Simulation summary

[r²SCAN] full-Heusler Ru₂TaAl: intensity reflection coefficient at 450 nm = 53 %, intensity reflection coefficient at 550 nm = 51 %, intensity reflection coefficient at 633 nm = 51 %, intensity reflection coefficient at 650 nm = 51 %
[r²SCAN] V₂NiB₂ (P4/mbm, no. 127): intensity reflection coefficient at 450 nm = 49 %, intensity reflection coefficient at 550 nm = 53 %, intensity reflection coefficient at 633 nm = 53 %, intensity reflection coefficient at 650 nm = 54 %